Simulation summary

Formula & Space group & System & Functional & Remark & Result \\
\hline
PdAu4In & C2/m & neutral In vacancy, 36-atom supercell, elemental reference states & HSE06 hybrid DFT & doubtful: it includes the strain energy of another functional's geometry & energy of formation 1.50 eV \\
ordered Hf0.6Zr0.4S0.2Se1.8 & P3m1 & neutral Zr vacancy (site 2 of 2), calculated in a cell of 45 atoms & DD-r2SCANH & doubtful: the moment doesn't fit the electron count, so bands are partly filled on this k-mesh & calculated E_gap (HOMO-LUMO) 0.000 eV; net μ_spin per cell 3 Bohr magnetons; largest on-site spin moment 0.401 Bohr magnetons \\
LaSc2Ga2 & I4/mmm & Zr substituting for Sc, 1 in 10 & r2SCAN+SOC & - & average DOS within approximately ±0.4 eV of the Fermi level 0.903 states/eV per atom \\
Sb3AsTe3 & C2/m & neutral Te on the Sb site (site 3 of 3), calculated in a cell of 42 atoms & rVV10 & - & average DOS within approximately ±0.4 eV of the Fermi level 0.311 states/eV per atom \\
LaPd4Se2 & P42/mnm & K substituting for La, 1 in 4 & SCAN+rVV10 & doubtful: it includes the strain energy of another functional's geometry & ΔE_sub 2.67 eV \\
Ba2Nb2O7 & Cmc21 & Sn substituting for Nb (6-fold site), 1 in 8 & PET-OMat-S (machine-learned potential) & - & ΔE_sub 5.18 eV \\
ordered Hf0.25Zr0.75N & P-6m2 & Pb atom occupying a Hf lattice site, substituted fraction x = 1/4 & HSE06 hybrid DFT & - & average DOS within approximately ±0.4 eV of the Fermi level 0.212 states/eV per atom \\
ordered Cd0.8Zn0.2S & I-4 & - & PBEsol+D3(BJ) & - & ΔEf -0.71 eV/atom \\